{"compound": "Sn3SiO8", "space_group": "R-3", "method": "DFT-PBEsol", "remark": "doubtful: it includes the strain energy of another functional's geometry", "formation energy from the elements [eV atom⁻¹]": -1.8}
{"compound": "α-Ga2O3", "method": "DFT-PBEsol", "formation energy from the elements [eV atom⁻¹]": -1.9, "observed": "Ga2O3 (monoclinic, C2/m): formation enthalpy = -1089.1 kJ/mol (298 K)"}
{"compound": "NiPtRu2Si4", "space_group": "Pm", "method": "WC", "remark": "doubtful: it includes the strain energy of another functional's geometry", "formation energy from the elements [eV atom⁻¹]": -0.6}
{"compound": "BiAlPd2Mn4", "space_group": "Cm", "method": "PET-OMat-S (machine-learned potential)", "remark": "not the ground state", "formation energy from the elements [eV atom⁻¹]": 0.0}
{"compound": "MgLiAs", "space_group": "P4/nmm", "method": "PBE+D3(BJ)", "formation energy from the elements [eV atom⁻¹]": -0.7}
{"compound": "Sc2BiLaO6", "space_group": "P4/mmm", "method": "SevenNet-l3i5 (machine-learned potential)", "formation energy from the elements [eV atom⁻¹]": -2.7}
{"compound": "WP", "space_group": "P63/mmc", "method": "PET-OMat-S (machine-learned potential)", "formation energy from the elements [eV atom⁻¹]": 0.3}
{"compound": "Cu2O", "space_group": "Cmcm", "method": "SevenNet-l3i5 (machine-learned potential)", "formation energy from the elements [eV atom⁻¹]": -0.3, "observed": "Cu2O (Pn-3m): formation enthalpy = -169 kJ/mol (298 K)"}
{"compound": "ScAlN2", "space_group": "R-3m", "method": "DFT-PBE", "formation energy from the elements [eV atom⁻¹]": -1.5}
{"compound": "Hg4S3Te", "space_group": "I-42m", "system": "Fmm2 order", "method": "r2SCAN+D4", "remark": "doubtful: it includes the strain energy of another functional's geometry", "formation energy from the elements [eV atom⁻¹]": -0.2}
{"compound": "SrCaCu2Sb2", "space_group": "P-3m1", "method": "PET-OMat-S (machine-learned potential)", "formation energy from the elements [eV atom⁻¹]": -0.7}
{"compound": "In2CdGeO6", "space_group": "P-6m2", "method": "DFT-PBE", "remark": "doubtful: it includes the strain energy of another functional's geometry", "formation energy from the elements [eV atom⁻¹]": -1.3}